* Cu2MnSnSe3S [No. 8]: r2SCAN G 22.6 GPa, elastic modulus (E) 60.7 GPa, Poisson coefficient 0.34, crystal density 5.19 g/cc, hydrostatic bulk modulus 63.2 GPa, universal elastic anisotropy (A_U) 0.94